Computed values

- α-cristobalite SiO2(101) with 4.9 single silanols per nm², band of the rock of CH3 bonded to Si (mixed with the antisymmetric Si-C stretch of CH3 bonded to Si; motion of the slab's own bonds; the 3rd highest in wavenumber of 3 such; 2 modes per cell) at the reacting site before the step O-SiMe3* + SiH2Cl2 → O-SiH2Cl* + SiMe3Cl (earlier: SiMe3(NMe2) binds at O-H and loses NMe2 as HNMe2), 1.6 nm² cell: DFT (PBEsol) (remark: such values missed their lab check in r2SCAN+rVV10; less sure, as it couples to atoms that were held) harmonic wavenumber (intensity-weighted mean) 641 cm-1
- amorphous InGaZnO4 slab bearing 6.9 OH per square nanometer of surface, band of the Ga-O stretch of OH bonded to Ga and Mo (one mode per cell) at the reacting site after the step O-H* + MoO2Cl2 → O-MoO2Cl* + HCl, 1.2 nm² surface cell: rev-vdW-DF2 (remark: such values missed their lab check in r2SCAN+rVV10; one small patch, and a learned potential made the glass; the product may have lower forms) harmonic wavenumber 558 cm-1
- ZrO2(001) (monoclinic, hydroxylated, 7.5 bridging OH/nm²), band of the bend of OH bonded to two Zr (the 3rd highest in wavenumber of 4 such; one mode per cell) at the reacting site after the step O-H* + HfCl4 → O-HfCl3* + HCl, 1.1 nm² surface cell: DFT (PBEsol) (remark: such values missed their lab check in r2SCAN+rVV10; the product may have lower forms) harmonic wavenumber 773 cm-1
- Ge(100)-(2×1) with 0.5 ML SH and 0.5 ML H (one of each on every dimer, SH all on one side of the row), band of the antisymmetric C-H stretch of CH3 bonded to Si (6 modes per cell) at the reacting site after the step S-H* + SiMe3(NMe2) → S-SiMe3* + HNMe2, 1.3 nm² surface cell: DFT (PBEsol) (remark: the product may have lower forms) harmonic wavenumber (intensity-weighted mean) 3036 cm-1
- otherwise clean Si0.75Ge0.25(001)-2×1, band of the bend of SiH bonded to Ge and two Si (mixed with the bend of SiH bonded to three Si; 2 modes per cell) at the reacting site before the step H* + H* → H2(g) (at the two atoms of one dimer (Si-H and Si-H)), 2.4 nm² surface cell: r2SCAN+rVV10 harmonic wavenumber (intensity-weighted mean) 613 cm-1, harmonic wavenumber with D in place of H 457 cm-1
- bare (111)-oriented Cu, gain peak (mostly the rock of CH3 bonded to N) in the infrared difference spectrum (after less before, reacting groups only, field normal to the surface, 20 cm-1 line width) of the step SiMe3(NMe2) → SiMe3* + NMe2*, 0.9 nm² surface cell: r2SCAN+rVV10 (remark: such values missed their lab check in r2SCAN+rVV10; the product may have lower forms) harmonic wavenumber 1212 cm-1
- bare (111)-oriented Ir, band of the rock of CH3 bonded to N (mixed with the antisymmetric deformation of CH3 bonded to N; the highest in wavenumber of 4 such; 3 modes per cell) at the reacting site after the step Hf(NMe2)4 → Hf(NMe2)3* + NMe2*, 1.0 nm² surface cell: rev-vdW-DF2 (remark: such values missed their lab check in r2SCAN+rVV10; the product may have lower forms) harmonic wavenumber (intensity-weighted mean) 1229 cm-1
- bare Rh(111), band of the symmetric Rh-F stretch of F bonded to three Rh (one mode per cell) at the reacting site before the step F* + H* → HF (earlier: HF dissociates at a bond to H), 1.0 nm² cell: r2SCAN+rVV10 (remark: such values missed their lab check in r2SCAN+rVV10) harmonic wavenumber 366 cm-1, harmonic wavenumber with D in place of H 366 cm-1
- wurtzite gallium nitride, Li_Ga–B_Ga pair, charge -2, C1 symmetry, local vibrational mode: the 5th highest of 8 found about its light atoms, mainly a stretch of N-B, in a phonon gap: DFT (r2SCAN) (remark: its lab check passed, but had no case like this; further local modes may be missing) harmonic wavenumber 486 cm-1, harmonic wavenumber (¹⁰B in place of ¹¹B at the defect's B) 494 cm-1, harmonic wavenumber (¹⁵N in place of ¹⁴N at an N 1.72 Å from the defect's B) 482 cm-1
- bare (0001)-oriented Ru, gain peak (mostly the scissor of NH2 bonded to two Ru) in the infrared difference spectrum (after less before, reacting groups only, field normal to the surface, 20 cm-1 line width) of the step N2H4 → NH2* + NH2* (N2H4 dissociates at its N-N bond), 1.0 nm² surface cell: r2SCAN+rVV10 (remark: such values missed their lab check in r2SCAN+rVV10; the product may have lower forms) harmonic wavenumber 1545 cm-1
- monoclinic hafnium oxide, S_O–Mg_Hf pair, charge +4, at a 3-fold site of O, C1 symmetry, local vibrational mode: the highest of 2: PBEsol at r2SCAN's lattice (remark: its lab check passed, but had no case like this) harmonic wavenumber 980 cm-1
- hydroxylated (0001) surface of α-Al2O3 at a bridging OH coverage of 15.3 nm⁻², band of the antisymmetric C-H stretch of CH3 bonded to Si (6 modes per cell) at the reacting site before the step O-SiMe3* + Al2Me6 → O-Al2Me5* + SiMe4 (earlier: SiMe3(NMe2) binds at O-H and loses NMe2 as HNMe2), 1.4 nm² surface cell: r2SCAN+rVV10 (remark: such values missed their lab check in r2SCAN+rVV10) harmonic wavenumber (intensity-weighted mean) 3082 cm-1, anharmonic wavenumber (Morse estimate) 2953 cm-1, harmonic wavenumber with D in place of H 2279 cm-1
- β-Si3N4(0001) with 6.0 NH2 and 6.0 NH per nm², band of the rock of NH2 bonded to Si (one mode per cell) at the reacting site after the step N-H* + N-HfCl3* → (N)2HfCl2* + HCl (earlier: HfCl4 binds at N-H and loses Cl as HCl), 1.5 nm² cell: rev-vdW-DF2 (remark: such values missed their lab check in r2SCAN+rVV10; the product may have lower forms) harmonic wavenumber 822 cm-1
- c-boron nitride, H_i–Mg_B pair, charge -2, Cs symmetry, local vibrational mode: the 3rd highest of 3, a bend or wag of H across its bond to B: HSE06 at r2SCAN's lattice harmonic wavenumber 1784 cm-1
- C-type yttrium oxide, H_i–F_O pair, charge 0, C1 symmetry, local vibrational mode: the 2nd highest of 3: HSE06 at r2SCAN's lattice harmonic wavenumber (80-site cell, one k-point) 1136 cm-1
- bare (110)-oriented W, band of the bend of CH bonded to two C and W (mixed with the bend of CH bonded to two C and three W; C-C stretch of CH bonded to two C and W; the higher in wavenumber of 2 such; one mode per cell) at the reacting site after the step RuCp2 → Ru(C5H5)* + C5H5*, 1.1 nm² surface cell: r2SCAN+rVV10 (remark: such values missed their lab check in r2SCAN+rVV10; the product may have lower forms) harmonic wavenumber 1005 cm-1
- bare (110)-oriented Mo, band of the rock of CH2 bonded to C and Zn (one mode per cell) at the reacting site after the step ZnEt2 → ZnEt* + Et*, 1.1 nm² surface cell: DFT (PBEsol) (remark: such values missed their lab check in r2SCAN+rVV10; the product may have lower forms) harmonic wavenumber 564 cm-1
- bixbyite indium oxide, Sn_In–C_O pair, charge 0, C1 symmetry, local vibrational mode: the only one: RPBE at r2SCAN's lattice (remark: its lab check passed, but had no case like this) harmonic wavenumber 736 cm-1
- TiN(111) with a full next-N-site layer of O, one in three of them bearing H, band of the O-H stretch of OH bonded to three Ti (4 modes per cell), 0.9 nm² surface cell: rev-vdW-DF2 (remark: such values missed their lab check in r2SCAN+rVV10; an idealized termination) harmonic wavenumber (intensity-weighted mean) 3648 cm-1
- otherwise H-covered Si(001)-2×1, band of the symmetric Ge-H stretch of GeH2 bonded to Ge and Si (one mode per cell) at the reacting site after the step Ge2H6(g) → Ge2H5* + H* (at the two atoms of one dimer (bare Si and bare Si)), 2.4 nm² cell: DFT (PBEsol) (remark: the product may have lower forms) harmonic wavenumber 2032 cm-1
- zinc-blende gallium arsenide, O_As–Mg_Ga pair, charge 0, Cs symmetry, local vibrational mode: the 2nd highest of 4: HSE06 at r2SCAN's lattice harmonic wavenumber (64-site cell, one k-point) 455 cm-1
- zinc-blende AlAs (space group F-43m), Be on Al's site next to interstitial H, charge 0, C3v symmetry, local vibrational mode: the highest of 5, mainly a stretch of As-H: PBEsol at r2SCAN's lattice harmonic wavenumber (64-site cell, one k-point) 1952 cm-1
- bare InAs(110), band of the umbrella of CH3 bonded to Si (3 modes per cell) at the reacting site after the step SiMe3(NMe2) → SiMe3* + NMe2*, 1.6 nm² cell: DFT (PBEsol) (remark: the product may have lower forms) harmonic wavenumber (intensity-weighted mean) 1185 cm-1
- zinc-blende GaSb (space group F-43m), Si on Sb's site next to a vacancy of Sb, charge +2, Cs symmetry, local vibrational mode: the highest of 3, mainly a stretch of Ga-Si: PBEsol at r2SCAN's lattice harmonic wavenumber (64-site cell, one k-point) 372 cm-1